Relaxed structures from a DFT study of P on Al's site in Ga7AlAs8 (F-43m)

They can include metastable forms and reference structures, such as a clean host or a free molecule. Learned potentials proposed many of the starting structures, and made any amorphous part.

A periodic cell (Al3As32Ga28P, charge +2), relaxed in r2SCAN:
64
Lattice="0 11.3396 0 -11.3396 0 0 0 0 11.3396" pbc="T T T"
Ga -8.516 2.82 0.011
Ga 0 11.337 -0.001
As -7.083 1.435 1.434
As -1.41 1.421 1.411
As -9.899 4.254 1.435
As -4.244 4.253 1.393
As -7.085 7.091 1.393
As -1.421 7.093 1.419
As -9.917 9.927 1.41
As -4.242 9.915 1.421
Ga -8.508 0.01 2.826
Ga -2.822 -0.001 2.821
Ga -11.325 2.829 2.825
Ga -5.609 2.832 2.825
Ga -2.82 5.621 2.82
Ga -8.5 5.725 2.829
Ga -11.337 8.513 2.82
Ga -5.716 8.516 2.818
As -4.248 1.396 4.248
As -1.395 4.253 4.244
As -9.941 7.087 4.247
As -7.083 9.941 4.245
As -1.421 9.914 4.24
As -9.908 1.429 4.254
As -7.047 4.286 4.295
As -4.285 7.051 4.284
Ga -2.828 2.833 5.609
Ga -8.503 8.507 5.607
Ga -5.668 0.002 5.668
Ga -8.511 2.825 5.727
Ga -11.334 5.668 5.669
P -5.661 5.676 5.66
Ga -2.819 8.517 5.715
Al -11.338 11.336 5.679
As -4.296 4.287 7.047
As -7.049 7.041 7.048
As -7.093 1.392 7.093
As -1.434 1.435 7.081
As -9.945 4.242 7.093
As -1.395 7.091 7.084
As -9.9 9.901 7.081
As -4.244 9.941 7.083
Ga -2.825 0.011 8.507
Ga -5.728 2.825 8.511
Ga -0.011 2.82 8.514
Ga -8.512 5.609 8.511
Ga -2.829 5.725 8.502
Ga -11.326 8.511 8.507
Ga -5.609 8.507 8.501
Ga -8.515 11.325 8.514
As -9.927 1.408 9.926
As -4.255 1.428 9.907
As -7.094 4.242 9.945
As -1.434 4.253 9.899
As -9.908 7.082 9.907
As -4.248 7.087 9.94
As -7.082 9.901 9.899
As -1.41 9.926 9.915
Ga -2.825 2.828 11.325
Al -11.337 5.655 11.337
Ga -5.669 5.668 11.334
Ga -8.508 8.512 11.325
Ga -2.822 8.514 11.336
Al -5.681 11.336 11.337

A periodic cell (Al3As32Ga28P), relaxed in r2SCAN:
64
Lattice="0 11.3396 0 -11.3396 0 0 0 0 11.3396" pbc="T T T"
Al -0.023 5.665 0.021
Ga -2.839 8.498 0.015
Al -5.67 11.313 0.021
As -7.099 1.403 1.375
As -1.421 1.403 1.419
As -9.932 4.236 1.374
As -4.251 4.238 1.386
As -7.099 7.085 1.386
As -9.934 9.917 1.419
As -1.458 7.069 1.459
As -4.269 9.877 1.46
Ga -8.511 0.011 2.816
Ga -11.327 2.826 2.815
Ga -5.664 2.797 2.768
Ga -8.54 5.672 2.768
Ga -0.015 8.499 2.838
Ga -2.838 11.32 2.838
Ga -2.878 5.606 2.875
Ga -5.729 8.454 2.877
As -7.088 4.247 4.096
As -9.934 1.404 4.247
As -4.242 1.429 4.241
As -1.388 4.24 4.25
As -9.906 7.096 4.241
As -7.095 9.948 4.248
As -1.46 9.876 4.269
As -4.363 6.97 4.362
Ga -8.477 2.858 5.608
Ga -5.662 0.018 5.66
Ga -2.769 2.798 5.662
Ga -11.317 5.675 5.66
Ga -2.88 8.455 5.729
Ga -8.536 8.568 5.663
Al -0.022 11.314 5.669
P -5.773 5.561 5.772
As -1.376 1.404 7.097
As -7.063 1.459 7.065
As -4.096 4.247 7.088
As -9.876 4.273 7.063
As -1.387 7.085 7.097
As -7.086 7.239 7.088
As -4.25 9.95 7.095
As -9.931 9.959 7.097
Ga -8.488 0.038 8.486
Ga -2.815 0.01 8.51
Ga -11.296 2.848 8.483
Ga -5.608 2.858 8.477
Ga -8.476 5.728 8.476
Ga -2.769 5.672 8.538
Ga -11.325 8.52 8.511
Ga -5.663 8.569 8.538
As -9.913 1.423 9.914
As -4.248 1.402 9.933
As -1.374 4.236 9.928
As -7.063 4.273 9.876
As -9.934 7.085 9.933
As -4.242 7.095 9.906
As -1.42 9.916 9.934
As -7.1 9.961 9.93
Ga -11.334 0.003 11.334
Ga -8.484 2.85 11.297
Ga -2.815 2.826 11.323
Ga -5.661 5.675 11.317
Ga -8.512 8.521 11.323

A periodic cell (Al3As32Ga28P, charge -2), relaxed in r2SCAN with forces of up to 0.11 eV/Å left:
64
Lattice="0 11.3396 0 -11.3396 0 0 0 0 11.3396" pbc="T T T"
Ga -0.007 0.014 0.006
Ga -2.833 2.829 0.004
Ga -5.671 5.672 0.002
Ga -2.846 8.518 0.045
As -7.086 1.375 1.359
As -1.444 1.397 1.445
As -9.968 4.229 1.355
As -4.26 4.241 1.408
As -7.13 7.088 1.403
As -1.406 7.067 1.404
As -9.944 9.928 1.429
As -4.288 9.895 1.477
Ga -8.511 0.01 2.828
Ga -5.722 2.835 2.803
Ga -0.005 2.83 2.834
Ga -2.841 5.639 2.84
Ga -8.657 5.706 2.762
Ga -0.047 8.518 2.844
Ga -2.887 0.002 2.887
Ga -5.757 8.458 2.892
As -7.181 4.316 4.05
As -9.921 1.422 4.254
As -4.278 1.474 4.277
As -1.411 4.241 4.261
As -4.26 7.021 4.255
As -9.953 7.135 4.265
As -7.124 9.934 4.275
As -1.478 9.894 4.288
P -5.144 5.001 5.135
Ga -8.48 2.903 5.616
Ga -5.668 0.009 5.668
Ga -2.81 2.838 5.723
Ga -0.003 5.673 5.67
Al -11.326 11.296 5.667
Ga -8.462 8.453 5.762
Ga -2.896 8.454 5.756
As -6.918 6.969 6.916
As -1.363 1.377 7.084
As -7.063 1.485 7.065
As -9.896 4.283 7.083
As -1.405 7.086 7.13
As -9.899 9.936 7.1
As -4.276 9.934 7.123
As -4.055 4.318 7.183
Ga -8.429 5.773 8.429
Ga -8.491 0.045 8.49
Ga -2.829 0.009 8.51
Ga -11.314 2.839 8.483
Ga -5.615 2.903 8.483
Ga -11.33 8.528 8.514
Ga -5.763 8.451 8.461
Ga -2.762 5.701 8.659
As -9.921 1.43 9.92
As -4.254 1.421 9.921
As -7.084 4.283 9.897
As -9.904 7.103 9.904
As -7.1 9.936 9.897
As -1.429 9.927 9.943
As -1.351 4.226 9.969
As -4.265 7.133 9.952
Ga -8.485 2.84 11.314
Al -11.318 5.675 11.319
Ga -8.515 8.53 11.329
Al -5.668 11.295 11.324

A periodic cell (Al3As32Ga28P, charge -1, atomic moments summing to 0.5 μB), relaxed in r2SCAN with forces of up to 0.15 eV/Å left:
64
Lattice="0 11.3396 0 -11.3396 0 0 0 0 11.3396" pbc="T T T"
Ga -0.009 0.016 0.009
Ga -2.836 2.843 0
Ga -8.529 8.528 0.002
Ga -2.843 8.514 0.021
As -7.099 1.382 1.37
As -1.431 1.418 1.431
As -9.934 4.258 1.407
As -4.254 4.26 1.41
As -7.111 7.097 1.4
As -1.41 7.084 1.408
As -9.941 9.939 1.434
As -4.268 9.903 1.454
Ga -8.513 0.014 2.841
Ga -5.691 2.806 2.779
Ga 0 2.843 2.835
Ga -8.57 5.727 2.821
Ga -2.849 5.695 2.848
Ga -0.022 8.514 2.842
Ga -5.744 8.487 2.866
Ga -2.858 11.337 2.857
As -7.099 4.272 4.171
As -9.918 1.438 4.261
As -4.259 1.436 4.257
As -1.41 4.26 4.253
As -4.331 7.018 4.332
As -9.936 7.136 4.277
As -7.123 9.935 4.275
As -1.455 9.904 4.266
P -4.917 4.784 4.916
Ga -5.663 0.001 5.662
Ga -2.781 2.807 5.688
Ga -8.493 2.873 5.687
Ga -11.334 5.672 5.667
Ga -2.866 8.488 5.744
Al -11.325 11.309 5.668
Ga -8.463 8.47 5.766
As -6.953 6.993 6.952
As -7.083 1.432 7.083
As -1.373 1.383 7.098
As -9.909 4.289 7.104
As -4.173 4.272 7.099
As -1.4 7.096 7.111
As -9.916 9.927 7.107
As -4.276 9.935 7.123
Ga -8.513 0.022 8.512
Ga -2.841 0.014 8.513
Ga -11.332 2.852 8.501
Ga -5.689 2.872 8.493
Ga -8.451 5.784 8.45
Ga -5.766 8.47 8.462
Ga -0.003 8.527 8.528
Ga -2.822 5.726 8.569
As -9.932 1.437 9.931
As -4.261 1.438 9.918
As -7.104 4.289 9.909
As -1.408 4.258 9.932
As -9.926 7.104 9.925
As -4.278 7.135 9.935
As -7.108 9.927 9.915
As -1.434 9.939 9.94
Ga -8.502 2.852 11.331
Al -11.333 5.67 11.332
Ga -5.667 5.672 11.333
Al -5.669 11.308 11.324

A periodic cell (Al3As32Ga28P, charge -1, atomic moments summing to 0.5 μB), relaxed in r2SCAN with forces of up to 0.23 eV/Å left:
64
Lattice="0 11.3396 0 -11.3396 0 0 0 0 11.3396" pbc="T T T"
Al -5.675 0.006 0.011
Ga -0.002 0.005 0.006
Ga -5.664 5.678 0
Al -0.038 5.672 0.029
Ga -8.524 8.521 0.005
Ga -2.833 8.498 0.048
As -7.121 1.382 1.364
As -1.43 1.406 1.429
As -4.262 4.221 1.409
As -9.946 4.253 1.391
As -7.104 7.092 1.406
As -9.955 9.909 1.443
As -4.272 9.915 1.444
As -1.456 7.065 1.491
Ga -8.526 0.007 2.832
Ga -5.659 2.713 2.76
Ga -0.005 2.835 2.83
Ga -8.514 5.646 2.801
Ga -2.903 5.613 2.903
Ga -5.725 8.497 2.861
Ga -0.001 8.473 2.887
Ga -2.833 11.314 2.857
As -7.066 4.164 4.051
As -9.949 1.409 4.259
As -4.223 1.412 4.268
As -1.417 4.235 4.275
As -4.394 7.023 4.332
As -9.87 7.076 4.287
As -7.107 9.949 4.265
As -1.46 9.868 4.29
Ga -8.472 2.855 5.607
P -6.072 5.789 5.568
Ga -5.665 0.012 5.676
Ga -2.837 2.844 5.736
Ga -11.335 5.677 5.675
Ga -2.902 8.449 5.74
Ga -8.516 8.562 5.72
Al -0.039 11.328 5.683
As -4.262 4.371 6.983
As -1.385 1.427 7.106
As -7.067 1.459 7.075
As -9.867 4.285 7.071
As -1.415 7.078 7.118
As -4.26 9.945 7.131
As -9.948 9.973 7.109
As -7.07 7.303 7.194
Ga -5.604 2.907 8.446
Ga -8.498 0.05 8.496
Ga -2.822 0.032 8.516
Ga -11.301 2.867 8.496
Ga -2.84 5.623 8.508
Ga -8.473 5.743 8.504
Ga -0.006 8.525 8.517
Ga -5.661 8.595 8.639
As -9.923 1.433 9.927
As -4.266 1.435 9.919
As -7.067 4.274 9.899
As -1.39 4.254 9.931
As -9.951 7.097 9.945
As -4.223 7.091 9.943
As -1.434 9.924 9.947
As -7.12 9.993 9.972
Ga -2.821 2.835 11.325
Ga -8.501 2.863 11.314

A periodic cell (Al3As32Ga28P, charge -1, atomic moments summing to 0.5 μB), relaxed in r2SCAN with forces of up to 0.17 eV/Å left:
64
Lattice="0 11.3396 0 -11.3396 0 0 0 0 11.3396" pbc="T T T"
Al -0.001 5.684 0.018
Al -5.654 11.332 0.016
As -7.062 1.446 1.395
As -1.388 1.443 1.404
As -9.891 4.275 1.398
As -4.199 4.295 1.398
As -7.041 7.137 1.398
As -1.406 7.113 1.417
As -4.224 9.931 1.417
As -9.892 9.953 1.407
Ga -8.48 0.037 2.824
Ga -2.801 0.013 2.817
Ga -11.305 2.855 2.822
Ga -5.613 2.858 2.791
Ga -8.478 5.727 2.794
Ga -11.323 8.537 2.816
Ga -2.872 5.778 2.88
Ga -5.56 8.466 2.88
As -9.938 1.401 4.246
As -4.222 1.438 4.233
As -7.102 4.236 4.182
As -1.389 4.296 4.208
As -9.9 7.116 4.235
As -1.405 9.93 4.242
As -7.039 9.951 4.209
As -4.368 6.97 4.382
Ga -8.499 2.838 5.625
Ga -2.776 2.855 5.622
Ga -2.871 8.467 5.577
Ga -8.482 8.563 5.621
Ga -5.65 0.018 5.66
Ga -11.323 5.687 5.658
Al -0.003 11.332 5.671
P -6.288 5.048 6.302
As -7.053 1.449 7.066
As -1.378 1.449 7.078
As -4.162 4.234 7.113
As -9.887 4.287 7.062
As -1.385 7.138 7.054
As -7.102 7.174 7.111
As -9.891 9.954 7.081
As -4.2 9.955 7.055
Ga -8.467 0.037 8.485
Ga -2.806 0.036 8.496
Ga -5.611 2.838 8.508
Ga -11.296 2.875 8.482
Ga -8.499 5.728 8.508
Ga -2.777 5.725 8.493
Ga -11.308 8.531 8.497
Ga -5.613 8.561 8.492
As -9.885 1.453 9.909
As -7.05 4.287 9.894
As -1.381 4.274 9.908
As -9.935 7.108 9.949
As -4.222 7.115 9.911
As -7.066 9.953 9.907
As -1.386 9.955 9.908
As -4.231 1.402 9.951
Ga -11.305 0.031 11.326
Ga -8.459 2.879 11.318
Ga -2.806 2.854 11.321
Ga -5.649 5.687 11.332
Ga -8.484 8.531 11.324
Ga -2.8 8.537 11.331

A periodic cell (Al3As32Ga28P, charge -2), relaxed in r2SCAN with forces of up to 0.20 eV/Å left:
64
Lattice="0 11.3396 0 -11.3396 0 0 0 0 11.3396" pbc="T T T"
Al -5.65 0.002 0.01
Al -11.336 5.686 0.01
Ga -5.662 5.678 0.019
As -7.064 1.445 1.387
As -1.388 1.444 1.406
As -9.892 4.273 1.387
As -4.201 4.283 1.406
As -7.055 7.137 1.407
As -1.405 7.107 1.415
As -9.894 9.947 1.406
As -4.23 9.932 1.415
Ga -8.483 0.034 2.822
Ga -2.808 0.01 2.82
Ga -5.616 2.837 2.806
Ga -11.303 2.855 2.823
Ga -8.5 5.721 2.806
Ga -11.33 8.53 2.821
Ga -2.875 5.766 2.882
Ga -5.572 8.464 2.883
As -4.228 1.421 4.244
As -7.057 4.28 4.17
As -1.394 4.287 4.21
As -9.918 7.109 4.242
As -7.053 9.942 4.211
As -1.407 9.933 4.245
As -9.919 1.418 4.252
As -4.36 6.978 4.372
Ga -2.785 2.836 5.628
Ga -8.463 2.875 5.614
Ga -2.875 8.464 5.587
Ga -8.503 8.552 5.628
Al -11.337 0.001 5.665
Ga -0.005 5.676 5.673
Ga -5.663 11.332 5.673
P -6.333 5.005 6.349
As -1.367 1.447 7.082
As -7.044 1.453 7.054
As -9.884 4.295 7.054
As -4.153 4.276 7.07
As -1.392 7.14 7.066
As -7.062 7.185 7.07
As -4.199 9.947 7.067
As -9.89 9.972 7.081
Ga -8.461 0.046 8.482
Ga -2.804 0.036 8.499
Ga -11.29 2.874 8.482
Ga -5.609 2.877 8.475
Ga -8.461 5.732 8.475
Ga -2.787 5.719 8.51
Ga -11.301 8.532 8.497
Ga -5.618 8.55 8.51
As -4.239 1.421 9.93
As -9.88 1.456 9.903
As -7.043 4.297 9.9
As -1.371 4.271 9.907
As -9.917 7.099 9.931
As -4.23 7.107 9.925
As -1.386 9.95 9.908
As -7.065 9.966 9.908
Ga -11.307 0.029 11.326
Ga -8.46 2.877 11.313
Ga -2.807 2.851 11.319
Ga -8.485 8.53 11.319
Ga -2.807 8.53 11.334

A periodic cell (Al7As64Ga56P), relaxed in r2SCAN with forces of up to 0.10 eV/Å left:
128
Lattice="-11.3396 0 11.3396 0 11.3396 11.3396 -11.3396 11.3396 0" pbc="T T T"
Ga -0.008 0.005 0.007
As -1.42 1.435 1.415
As -4.257 4.254 1.421
As -7.088 7.085 1.419
As -9.916 9.939 1.423
Ga -2.829 0.001 2.828
Ga -5.674 2.833 2.839
Ga -2.834 5.671 2.836
Ga -11.335 8.517 2.832
As -9.923 7.089 4.247
As -4.25 1.413 4.251
As -7.084 4.257 4.255
As -1.42 4.253 4.258
As -4.252 7.088 4.252
As -12.742 9.94 4.252
As -7.087 9.916 4.252
As -9.917 12.766 4.254
Ga -14.155 8.507 5.649
Ga -8.499 2.835 5.67
Al -5.669 5.676 5.669
Ga -8.508 8.504 5.673
Ga -17.008 11.337 5.672
Ga -5.669 11.329 5.668
Al -11.335 11.355 5.667
Ga -14.178 14.173 5.674
Ga -8.504 14.168 5.694
Ga -11.337 17.006 5.675
As -7.087 1.414 7.089
As -9.921 4.251 7.086
As -4.255 4.258 7.083
As -12.75 7.086 7.077
As -7.086 7.088 7.086
As -1.417 7.084 7.089
As -15.605 9.897 7.077
As -9.929 9.924 7.083
As -4.254 9.916 7.087
As -12.763 12.749 7.088
As -7.091 12.741 7.09
As -9.922 15.592 7.102
Ga -8.514 0.008 8.513
Ga -11.348 2.843 8.505
Ga -5.667 2.835 8.501
Ga -8.501 5.667 8.503
Ga -17.041 8.516 8.528
Ga -11.334 8.501 8.506
Ga -5.672 8.502 8.509
Ga -14.183 11.324 8.495
Ga -8.509 11.324 8.513
Ga -11.345 14.166 8.505
Ga -5.703 14.187 8.492
Ga -14.172 17.002 8.507
Ga -8.564 17.022 8.567
As -9.936 1.425 9.929
As -7.085 4.249 9.923
As -12.774 4.269 9.904
As -15.605 7.092 9.922
As -9.918 7.079 9.923
As -4.246 7.088 9.924
As -12.756 9.918 9.918
As -7.083 9.919 9.932
As -1.426 9.941 9.913
As -18.433 9.95 9.943
As -15.594 12.748 9.912
As -9.924 12.749 9.925
As -4.26 12.777 9.907
As -12.749 15.589 9.925
As -7.103 15.594 9.928
As -9.958 18.454 9.959
Ga -14.18 2.847 11.332
Ga -8.509 2.839 11.344
Al -11.345 5.677 11.338
Ga -19.844 8.515 11.348
Ga -14.172 8.503 11.337
Ga -8.5 8.496 11.345
Ga -2.832 8.519 11.336
Ga -11.336 11.332 11.34
Al -17.011 11.355 11.345
Al -5.669 11.356 11.331
Ga -14.167 14.162 11.323
Ga -8.504 14.165 11.348
Ga -17.002 17.004 11.336
Al -11.34 17.019 11.337
Ga -5.673 17.008 11.34
As -15.594 9.922 12.747
As -4.256 9.937 12.745
As -15.574 15.586 12.742
As -9.925 15.591 12.747
As -12.724 18.448 12.723
As -9.914 4.266 12.763
As -12.757 7.088 12.761
As -7.072 7.079 12.763
As -9.915 9.915 12.761
As -7.088 12.747 12.766
As -18.425 12.766 12.759
As -12.751 12.752 12.753
Ga -14.102 17.004 14.107
Ga -11.335 2.845 14.177
Ga -17.004 8.505 14.169
Ga -11.33 8.499 14.179
Ga -19.837 11.348 14.181
Ga -14.161 11.32 14.163
Ga -8.49 11.318 14.189
Ga -16.976 14.158 14.162
Ga -11.317 14.16 14.168
Ga -19.82 17.013 14.2
Ga -8.507 17.002 14.172
Ga -16.977 19.833 14.172
As -15.466 18.418 15.498
As -9.912 7.085 15.61
As -12.747 9.918 15.595
As -7.071 9.89 15.611
As -15.584 12.732 15.583
As -9.909 12.746 15.597
As -18.394 15.543 15.603
As -12.736 15.585 15.573
Ga -14.17 8.503 17.006
Al -11.35 11.357 17.01
Ga -14.175 14.174 16.969
Ga -11.333 17.005 17.004
P -17.016 17.052 16.981
Ga -19.856 19.846 17.051
As -9.942 9.948 18.431
As -12.77 12.776 18.421
As -15.629 15.594 18.367
As -18.534 18.455 18.558
Ga -11.348 8.516 19.845
Ga -14.184 11.352 19.835
Ga -14.204 17.032 19.816

A periodic cell (Al7As64Ga56P, charge +2), relaxed in r2SCAN:
128
Lattice="-11.3396 0 11.3396 0 11.3396 11.3396 -11.3396 11.3396 0" pbc="T T T"
Ga -2.839 2.838 0.008
Ga -5.67 5.667 0.029
Ga -8.499 8.498 0.008
As -1.416 1.413 1.417
As -4.25 4.25 1.429
As -7.088 7.087 1.428
As -9.925 9.92 1.418
Ga -2.842 0.004 2.841
Ga -5.678 2.84 2.842
Ga -0.007 2.838 2.84
Ga -8.5 5.662 2.842
Ga -2.84 5.677 2.841
Ga -11.334 8.497 2.842
Ga -5.663 8.498 2.842
Ga -8.501 11.331 2.84
As -12.772 9.907 4.248
As -9.913 12.766 4.246
As -4.253 1.425 4.252
As -1.428 4.25 4.25
As -7.085 4.255 4.258
As -9.914 7.087 4.254
As -4.258 7.081 4.258
As -7.09 9.912 4.252
Ga -5.671 0.026 5.671
Ga -8.5 2.839 5.665
Ga -2.842 2.84 5.677
Ga -11.313 5.667 5.672
Al -5.671 5.668 5.671
Ga -0.029 5.667 5.67
Ga -14.16 8.518 5.737
Ga -8.5 8.498 5.678
Ga -2.841 8.498 5.663
Al -11.341 11.337 5.675
Ga -5.671 11.31 5.671
Ga -8.521 14.156 5.733
As -7.09 1.425 7.09
As -9.914 4.249 7.092
As -4.258 4.255 7.084
As -12.728 7.086 7.092
As -7.085 7.081 7.084
As -1.428 7.087 7.088
As -9.922 9.921 7.082
As -4.252 9.912 7.09
As -15.591 9.952 7.092
As -7.09 12.727 7.09
As -12.759 12.757 7.079
As -9.952 15.588 7.09
Ga -8.5 0.003 8.5
Ga -11.334 2.838 8.502
Ga -5.665 2.84 8.499
Ga -14.163 5.73 8.52
Ga -8.501 5.676 8.501
Ga -2.842 5.663 8.499
Ga -16.947 8.517 8.521
Ga -11.324 8.518 8.52
Ga -5.679 8.498 8.5
Ga -0.007 8.498 8.499
Ga -8.52 11.322 8.519
Ga -2.84 11.33 8.502
Ga -14.161 11.358 8.52
Ga -11.359 14.16 8.519
Ga -5.732 14.157 8.522
Ga -8.523 16.945 8.523
As -9.925 1.413 9.925
As -12.772 4.245 9.91
As -7.091 4.249 9.914
As -9.924 7.08 9.923
As -4.254 7.087 9.914
As -18.434 9.908 9.911
As -12.757 9.924 9.926
As -7.082 9.921 9.922
As -1.417 9.92 9.925
As -15.601 12.758 9.922
As -9.925 12.756 9.925
As -4.246 12.766 9.913
As -12.761 15.599 9.921
As -9.914 18.433 9.914
As -15.591 7.087 9.954
As -7.09 15.588 9.952
Ga -8.502 2.838 11.334
Al -11.34 5.672 11.34
Ga -5.672 5.667 11.312
Ga -8.521 8.519 11.323
Ga -2.842 8.498 11.334
Al -17.004 11.339 11.34
Ga -11.341 11.341 11.34
Al -5.675 11.337 11.341
Ga -14.162 14.16 11.322
Al -11.341 17.001 11.341
Ga -11.34 22.676 11.341
Ga -14.162 8.518 11.359
Ga -8.519 14.161 11.359
As -7.092 7.087 12.727
As -15.592 15.587 12.728
As -9.91 4.246 12.772
As -12.757 7.079 12.757
As -15.6 9.921 12.759
As -9.927 9.925 12.756
As -4.248 9.906 12.773
As -18.435 12.767 12.769
As -12.757 12.755 12.757
As -7.08 12.757 12.759
As -9.922 15.598 12.761
As -12.77 18.433 12.77
Ga -8.519 5.731 14.162
Ga -11.359 8.518 14.162
Ga -5.737 8.517 14.161
Ga -14.162 11.321 14.162
Ga -8.52 11.358 14.161
Ga -16.948 14.156 14.16
Ga -11.323 14.16 14.162
Ga -14.159 16.942 14.158
As -9.954 7.088 15.591
As -12.759 9.921 15.6
As -7.092 9.952 15.591
As -15.592 12.726 15.592
As -9.923 12.758 15.6
As -18.39 15.625 15.631
As -12.729 15.587 15.592
As -15.623 18.391 15.624
Ga -8.52 8.517 16.946
Ga -14.161 14.156 16.949
Al -11.34 11.338 17.004
P -17.01 17.015 17.008
As -9.91 9.908 18.433
As -12.769 12.767 18.435
As -15.632 15.626 18.389
As -18.395 18.388 18.395

A periodic cell (Al7As64Ga56P), relaxed in r2SCAN:
128
Lattice="-11.3396 0 11.3396 0 11.3396 11.3396 -11.3396 11.3396 0" pbc="T T T"
Ga -5.674 5.671 0.003
As -1.418 1.427 1.415
As -4.254 4.255 1.417
As -7.09 7.093 1.417
As -9.925 9.931 1.418
Ga -2.832 0.004 2.831
Ga -8.503 5.668 2.833
Ga -2.838 5.672 2.838
Ga -11.34 8.51 2.834
Ga -5.669 8.506 2.837
As -9.919 7.092 4.25
As -12.751 9.933 4.25
As -7.088 9.928 4.25
As -4.251 1.419 4.252
As -7.086 4.253 4.254
As -1.417 4.254 4.254
As -4.256 7.088 4.256
As -9.929 12.754 4.251
Ga -5.668 0 5.67
Ga -11.335 5.671 5.664
Al -5.667 5.666 5.669
Ga -14.165 8.516 5.669
Ga -8.5 8.507 5.67
Ga -2.836 8.505 5.669
Al -11.337 11.339 5.668
Ga -5.669 11.339 5.668
Ga -14.171 14.172 5.674
Ga -8.514 14.165 5.671
Ga -11.341 17.008 5.674
As -7.088 1.417 7.088
As -9.921 4.255 7.083
As -4.252 4.251 7.088
As -12.756 7.088 7.082
As -7.081 7.086 7.082
As -1.417 7.091 7.09
As -15.591 9.924 7.09
As -9.921 9.924 7.083
As -4.251 9.927 7.086
As -12.752 12.752 7.087
As -7.086 12.757 7.086
As -9.922 15.592 7.089
Ga -8.51 0.005 8.508
Ga -11.345 2.843 8.501
Ga -14.17 5.676 8.507
Ga -8.5 5.673 8.5
Ga -17.014 8.52 8.518
Ga -11.333 8.502 8.502
Ga -5.669 8.506 8.501
Ga -14.171 11.338 8.506
Ga -8.503 11.334 8.504
Ga -17.004 14.171 8.507
Ga -11.34 14.169 8.506
Ga -5.671 14.168 8.512
Ga -14.171 17.006 8.505
Ga -8.524 17.013 8.524
As -9.925 1.429 9.922
As -12.754 4.259 9.924
As -7.085 4.254 9.921
As -15.596 7.088 9.922
As -9.922 7.082 9.921
As -4.25 7.09 9.919
As -18.43 9.936 9.932
As -12.755 9.915 9.923
As -7.081 9.924 9.921
As -1.42 9.931 9.922
As -15.591 12.751 9.926
As -9.919 12.752 9.923
As -4.253 12.756 9.927
As -12.752 15.59 9.924
As -7.088 15.595 9.922
As -9.936 18.434 9.934
Ga -11.34 0.009 11.337
Ga -14.176 2.842 11.333
Ga -8.503 2.84 11.343
Al -11.339 5.668 11.339
Ga -19.848 8.513 11.34
Ga -14.174 8.5 11.345
Ga -8.501 8.502 11.332
Ga -2.835 8.51 11.339
Al -17.01 11.34 11.342
Ga -11.334 11.329 11.339
Al -5.667 11.341 11.337
Ga -14.168 14.167 11.335
Ga -8.503 14.171 11.342
Ga -17.004 17.008 11.335
Al -11.34 17.006 11.341
As -18.425 12.754 12.749
As -12.749 18.432 12.748
As -9.924 4.258 12.754
As -12.756 7.081 12.758
As -7.083 7.087 12.754
As -15.594 9.922 12.756
As -9.918 9.914 12.759
As -4.251 9.933 12.75
As -12.752 12.749 12.756
As -7.084 12.754 12.754
As -15.587 15.589 12.752
As -9.922 15.592 12.755
Ga -11.336 2.84 14.174
Ga -8.506 5.674 14.17
Ga -11.342 8.5 14.177
Ga -5.67 8.515 14.165
Ga -19.844 11.349 14.173
Ga -14.171 11.331 14.173
Ga -8.503 11.341 14.174
Ga -17.001 14.162 14.16
Ga -11.333 14.169 14.171
Ga -5.672 14.174 14.173
Ga -14.159 17.004 14.158
As -15.548 18.467 15.547
As -9.921 7.087 15.597
As -12.755 9.922 15.596
As -7.088 9.924 15.593
As -15.59 12.754 15.59
As -9.925 12.753 15.594
As -18.458 15.549 15.554
As -12.753 15.592 15.589
Ga -8.516 8.518 17.014
Al -11.342 11.341 17.011
Ga -14.162 14.165 17.002
Ga -8.505 14.173 17.005
P -17.008 17.007 17.011
As -9.931 9.934 18.428
As -12.75 12.755 18.425
As -15.555 15.552 18.457
As -18.475 18.474 18.476
Ga -11.341 8.513 19.847
Ga -14.176 11.35 19.841
